Rb₃As₂Br₆Cl₃ (P3̄m1); r2SCAN+rVV10; modulus of the bromine nuclear quadrupole coupling e²Qq/h: 302 MHz; highest pure quadrupole resonance frequency of bromine: 151 MHz; V_zz at the Cl nucleus: 13.9 ×10²¹ V/m²; EFG asymmetry parameter η at the Cl site: 0.01; modulus of the chlorine nuclear quadrupole coupling e²Qq/h: 27.5 MHz; highest pure quadrupole resonance frequency of chlorine: 13.8 MHz
Rb₃AuGe₄ (Pmmn); DFT (r2SCAN); effective electron mass in the c direction: 0.40 m_e; m_e* along a: 0.65 m_e; electron effective mass along b: 0.92 m_e
C₅H₄O₂N₂ (P2₁/m); r2SCAN+rVV10; bulk modulus B: 22 GPa
Sc₄MgPdZn₂ (R3̄m); DFT (r2SCAN); worst-axis ρ_0λ: 17.0 ×10⁻¹⁶ Ω m²
Rb6Si10O23 (Amm2); DFT (r2SCAN); calculated electronic band gap: 5.02 eV
KLiCdO₂ (C2/m); hybrid DFT (HSE06); calculated electronic band gap: 2.62 eV
TiTa₃Ir₄ (P4/mmm); DFT (r2SCAN); R at λ = 450 nm: 56 %; R at λ = 550 nm: 51 %; R at λ = 633 nm: 47 %; R at λ = 650 nm: 46 %
CaHf(AsO₄)₂ (C2/m); DFT (r2SCAN); formation enthalpy: -2.37 eV per atom